Calculated properties

crystal & case & theory & remark & result \\
\hline
a-Al$_2$O$_3$/a-SiO$_2$ stack & O vacancy (charge +2; 2.9 Å into the amorphous SiO2 from the interface; nearest its centre are O at 2.3 Å, Si at 2.4 Å and O at 2.5 Å) in a stack & PBEsol on HSE06 geometries & atoms' shifts narrowly missed their lab check; one small model of the interface & initial-state Si 2p binding-energy shift caused by the defect (one atom 3.8 Å from the defect's centre, the lower in value of 2 sorts there) 0.96 eV; initial-state Si 2p binding-energy shift caused by the defect (one atom 3.8 Å from the defect's centre, the higher in value of 2 sorts there) 2.56 eV; initial-state Si 2p binding-energy shift caused by the defect (one atom 3.9 Å from the defect's centre) 1.23 eV; initial-state O 1s binding-energy shift caused by the defect (one atom 3.9 Å from the defect's centre) 0.85 eV; initial-state Si 2p binding-energy shift caused by the defect (one atom 4.0 Å from the defect's centre) 1.53 eV \\
SiO2 on 4H-SiC(11-20) & O vacancy (charge +1; spin moment 1 μB; 0.6 Å into the amorphous SiO2 from the interface; nearest its centre are Si at 1.5 Å, Si at 1.6 Å and O at 2.2 Å) in a stack & PBEsol on HSE06 geometries & atoms' shifts narrowly missed their lab check; one small model of the interface & initial-state Si 2p binding-energy shift caused by the defect (one atom 3.4 Å from the defect's centre) 0.47 eV; initial-state O 1s binding-energy shift caused by the defect (one atom 3.5 Å from the defect's centre) 0.45 eV; initial-state Si 2p binding-energy shift caused by the defect (one atom 3.6 Å from the defect's centre, the lower in value of 2 sorts there) 0.45 eV; initial-state Si 2p binding-energy shift caused by the defect (one atom 3.6 Å from the defect's centre, the higher in value of 2 sorts there) 0.55 eV \\
SiO$_2$ on the Si$_3$N$_4$ substrate & O vacancy (charge 0; 0.3 Å into the amorphous Si3N4 from the interface; nearest its centre are Si at 1.2 Å, Si at 1.5 Å and O at 2.0 Å) in a stack & PBEsol on HSE06 geometries & atoms' shifts narrowly missed their lab check; one small model of the interface & initial-state Si 2p binding-energy shift caused by the defect (one atom 1.2 Å from the defect's centre) -0.20 eV; initial-state Si 2p binding-energy shift caused by the defect (one atom 1.5 Å from the defect's centre) -0.13 eV; initial-state O 1s binding-energy shift caused by the defect (one atom 2.0 Å from the defect's centre) 0.11 eV; initial-state O 1s binding-energy shift caused by the defect (one atom 2.5 Å from the defect's centre) 0.02 eV; initial-state N 1s binding-energy shift caused by the defect (one atom 2.5 Å from the defect's centre) 0.04 eV; initial-state N 1s binding-energy shift caused by the defect (one atom 2.6 Å from the defect's centre) -0.18 eV \\